First-principles data

With MACE-MPA-0 (machine-learned potential), we obtain for a neutral missing Ga atom (v_{Ga}) (site 2 of 3) in As2 Ga5 In2 Sb5 in Imm2 (28-atom cell, chemical potentials of the pure elements) a defect formation enthalpy ΔHf of 1.77 eV.
With SevenNet-l3i5 (machine-learned potential), we obtain for a neutral missing Ni atom (v_{Ni}) in Ag1 Mg2 Ni1 in P4/mmm (32-atom cell, chemical potentials of the pure elements) a defect formation enthalpy ΔHf of 0.56 eV.
With r2SCAN, we obtain for a neutral Sb self-interstitial (Sbᵢ) in Ga4 In3 Sb7 in P1 (28-atom cell, chemical potentials of the pure elements) (remark: doubtful: it includes the strain energy of another functional's geometry) a defect formation enthalpy ΔHf of 3.48 eV.
Calculations on a neutral missing Y atom (v_{Y}) (16-fold site) in Rh1 Si3 Y3 in P1̄ (28-atom cell, chemical potentials of the pure elements) with r²SCAN+SOC (remark: doubtful: it includes the strain energy of another functional's geometry) yield a defect formation enthalpy ΔHf of 3.78 eV.
Calculations on a neutral missing Hg atom (v_{Hg}) in Cd1 Hg1 Se4 Zn2 in P1 (32-atom cell, chemical potentials of the pure elements) with MACE-MPA-0+D3(BJ) (machine-learned potential) yield a defect formation enthalpy ΔHf of 1.05 eV.
Calculations on a neutral Sb-on-S antisite defect (Sb_{S}) in antimony sulfobromide in C2/m (36-atom cell, chemical potentials of the pure elements) with r²SCAN+D3(BJ) yield a defect formation enthalpy ΔHf of 1.96 eV.
With r2SCAN, we obtain for a neutral N interstitial in Hf6O in P-31m (28-atom cell, Hf-rich) (remark: doubtful) a defect formation enthalpy ΔHf of -3.93 eV.
Calculations on a neutral missing H atom (v_{H}) in kieserite-type H₂NiSeO₅ (36-atom cell, chemical potentials of the pure elements) with HSE06 (remark: doubtful: it includes the strain energy of another functional's geometry) yield a defect formation enthalpy ΔHf of 3.43 eV.
With LDA, we obtain for a neutral As vacancy (site 5 of 7) in In6Ga2As7Sb in Cm (48-atom cell, from the pure elements) (remark: doubtful: it includes the strain energy of another functional's geometry) a defect formation enthalpy ΔHf of 2.59 eV.
Calculations on neutral interstitial Cu (Cuᵢ) in O1 S1 Y1 in Cmce (36-atom cell, chemical potentials of the pure elements) with r²SCAN+D3(BJ)-ATM yield a defect formation enthalpy ΔHf of 3.45 eV.
Calculations on a neutral As vacancy (site 1 of 3) in La2AgCu3As4 in P-4m2 (30-atom cell, from the pure elements) with PET-OMat-S (machine-learned potential) yield a defect formation enthalpy ΔHf of 0.45 eV.
Calculations on neutral interstitial H (Hᵢ) in Pb3 S5 Sn2 in Immm (30-atom cell, chemical potentials of the pure elements) with PET-MAD-S 1.6 (machine-learned potential) yield a defect formation enthalpy ΔHf of 0.93 eV.
With r2SCAN, we obtain for a neutral As vacancy in SrScAs in P4/nmm (48-atom cell, from the pure elements) a defect formation enthalpy ΔHf of 4.19 eV.
Calculations on a neutral missing La atom (v_{La}) (site 1 of 2) in Cu4 La3 Zn7 in C2/m (28-atom cell, chemical potentials of the pure elements) with r2SCAN yield a defect formation enthalpy ΔHf of 2.74 eV.
With r2SCAN, we obtain for a neutral Mg-on-Co antisite defect (Mg_{Co}) in Co1 Mg2 Zn3 in R3̄m (24-atom cell, chemical potentials of the pure elements) (remark: doubtful) a defect formation enthalpy ΔHf of 0.23 eV.
With MACE-MPA-0 (machine-learned potential), we obtain for a neutral H interstitial in Ba2NH in R3m (28-atom cell, from the pure elements) a defect formation enthalpy ΔHf of -0.56 eV.